We ran HSE06 on GeSi4 (space group C2/m) and found that its calculated minimum direct energy gap is 1.522 eV.

We ran r2SCAN+D3(BJ)-ATM on Ga3NAs2 (space group I-4m2) and found that its volume per atom is 18.2 Å³/atom.

When Mn5Al3 (space group Im-3m) is calculated with MACE-MPA-0 (machine-learned potential), the lowest ω_opt(Γ) (< 0 if imaginary) is 86.93 cm^-1.

When Hf2ZrIr6Pt3 (space group C2/m) (+0.75% biaxial strain in the (001) plane) is calculated with PET-OMat-S (machine-learned potential), the lowest ω_opt(Γ) (< 0 if imaginary) is 83.17 cm^-1.